Calculated properties

[HSE] baddeleyite-type HfO2, Te substituting for O (Te_O), charge -1, spin 1/2, on the O site with 3 Hf at a mean 2.08 Å, about C1 symmetry, nucleus: Hf with 7 O at 2.05 to 2.28 Å, 5.45 Å from the atom with the most spin (remark: hardly checked against measurements for such a metal; the orbital term is left out, and may be large; the isotropic part lacks core polarization): Hf-177 isotropic HFCC = 8.70 MHz, ¹⁷⁷Hf anisotropic hyperfine parameter b (A∥ = a + 2b) = -0.24 MHz